Calculated properties

## Ba5SrSSe3Te2 (Cm, no. 8)
AM05 results
remark: doubtful: it includes the strain energy of another functional's geometry
ΔE_mix vs. C2/m Ba6SSe3Te2 and C2/m Sr6SSe3Te2: 2.569 meV/atom